Calculated properties

crystal	space group	functional	result
Rh$_{3}$InAl$_{2}$	P4/mmm	r²SCAN	rhodium 4d occupation number per atom 8.5; DOS-weighted average of E − E$_{F}$ over occupied Rh 4d states -2.92 eV; indium 5s occupation number per atom 0.9; DOS-weighted average of E − E$_{F}$ over occupied In 5s states -7.10 eV; indium 5p occupation number per atom 2.0; DOS-weighted average of E − E$_{F}$ over occupied In 5p states -4.27 eV
ScAuZn$_{2}$	Fm-3m	r²SCAN	unscreened intraband plasma energy 4.74 eV; lowest bulk plasmon energy 12.93 eV; plasmonic figure of merit −ε′/ε″ at 633 nm 0.01; solar absorptivity of the opaque material 48 %; VLT (10 nm film) 31 %; mean interband ε″ (800–2500 nm) 14